lithium hydrogen selenite (space group #19) was studied in r2SCAN meta-GGA, where its energy separation between the two highest valence bands equals 0.00 eV.
Within r2SCAN meta-GGA, CsCuH₂F₈ (space group #12) is found to have an energy separation between the two highest valence bands of 0.04 eV.